Q: What does ωB97M-V/SMD//B3LYP-D4 give for the third intermediate in the aqueous cleavage of the Si-Sb bond of SiF3-SbH2 (a cluster model of antimony-doped silicon) by F⁻ (3 further explicit waters, etchant at 1 mol/L, associative path; at this point: with the bond broken and a new group on the center)?
A: The intrinsic atomic orbital charge on the central Si is 2.09 e, the intrinsic atomic orbital charge on the leaving Sb is -0.55 e and the Si-O Wiberg bond order (new bond) is 0.59.

Q: What does ωB97M-V/SMD//B3LYP-D4 give for the second intermediate in the aqueous cleavage of the Si-As bond of SiH2(OH)-AsH2 (a cluster model of arsenic-doped silicon) by F⁻ with NH4⁺ (3 further explicit waters, etchant at 1 mol/L, its parts already together, associative path; at this point: with the bond broken and a new group on the center)?
A: The intrinsic atomic orbital charge on the central Si is 1.43 e, the intrinsic atomic orbital charge on the leaving As is -0.60 e and the Si-F Wiberg bond order (new bond) is 0.58.